Calculated properties

Task: estimate the r²SCAN+rVV10 result for AgAu3Bi2 (10-17) in R-3m, no. 166.
Answer: γ_surf 0.94 J m-2

Task: estimate the r²SCAN+rVV10 result for LiSb2Te2 in Cm, no. 8.
Answer: shear elastic modulus 16 GPa and elastic modulus 40 GPa